DFT results

Calculations on Sn₃ReS₆Se₂ (space group No. 156) with vdW-DF (remark: doubtful: it includes the strain energy of another functional's geometry) yield a heat of formation of -0.05 eV/atom.